DFT results

N12 run on BaLuLiS2Te in Cmcm (remark: doubtful: it includes the strain energy of another functional's geometry) finished: ΔEf = -1.6 eV per atom